Simulation summary

Ba2 Cu3 Ir5 Sc8 [P4/nmm] was studied in DFT (r2SCAN), where its net magnetic moment μ equals 0.00 μB per atom.
N16 Y7 Zr8 [R-3m] was studied in DFT (PBEsol), where its net magnetic moment μ equals 0.00 μB per atom.
Within r2SCAN+rVV10, SnSbTeSeI [P321] is found to have a net magnetic moment μ of 0.00 μB per atom.
Co4 Ga3 Ta1 [Pmmn] was studied in DFT (r2SCAN), where its net magnetic moment μ equals 0.32 μB per atom.
C3 N6 Y2 [R-3c] was studied in hybrid DFT (HSE06), where its net magnetic moment μ equals 0.00 μB per atom.
Within r2SCAN+D4, Bi3SbS6 [P21/m] is found to have a net magnetic moment μ of 0.00 μB per atom.
Within r2SCAN+rVV10, Np2Te3 [Pnma] is found to have a net magnetic moment μ of 0.00 μB per atom.
Within DFT (r2SCAN), C4 Hf2 Ti1 W1 [P2/m] is found to have a net magnetic moment μ of 0.00 μB per atom.
C3 Sb1 Tl1 Zr4 [R3m] was studied in DFT (r2SCAN), where its net magnetic moment μ equals 0.00 μB per atom.
Ge4 In2 Ir4 Sr1 [I-42m] was studied in hybrid DFT (HSE06), where its net magnetic moment μ equals 0.00 μB per atom.
Within DFT (r2SCAN), O16 Ru8 Sr3 [P-1] (remark: the magnetic order is undecided) is found to have a net magnetic moment μ of 0.07 μB per atom.
Cu1 P2 [P2_1/c] was studied in r2SCAN+rVV10, where its net magnetic moment μ equals 0.00 μB per atom.